YIG (yttrium iron garnet), face: (1 1 0) | r²SCAN | OH* binding free energy ΔG_OH 0.91 eV
orthorhombic lanthanum rhodium oxide | DD-r2SCANH with spin-orbit coupling | calculated energy band gap 1.7 eV [experiment: band gap 1.6 eV (perovskite, approximate value)]
monoclinic Li4 N6 Si2 Sr3 in C2/m, monoclinic | r2SCAN+rVV10 | mass density 3.95 g/cm^3 | energy above the convex hull of competing phases -22 meV per atom | cohesive energy (E_coh) 4.50 eV per atom
tetragonal N1 Sc2 Zn1 in P4/nmm, tetragonal | r²SCAN | bulk modulus B 113 GPa